First-principles data

In5Ga2P2As5 in Cm; r²SCAN; a: 7.257 Å; cell length b: 4.190 Å; lattice parameter c: 24.12 Å
NiAg₈In₅ in Amm2; r²SCAN (remark: doubtful: the k-mesh, or the interpolation on it, may be too coarse); a: 4.626 Å; cell length b: 3.082 Å; lattice parameter c: 36.47 Å
Ag2AlGaTe4 in I-4, Ge substituting for Al, 1 in 4; r²SCAN; a: 6.376 Å; lattice parameter c: 12.18 Å; average distance from the dopant site to its 4 nearest neighbors: 2.748 Å; relative change in mean atomic volume: 0.908 %
ZrPt₂Ag in I4/mmm, substitutional iridium impurity at the platinum site (Ir_Pt), 1 in 16; r²SCAN; a: 4.121 Å; lattice parameter c: 7.903 Å; average distance from the dopant site to its 12 nearest neighbors: 2.862 Å; relative change in mean atomic volume: -0.100 %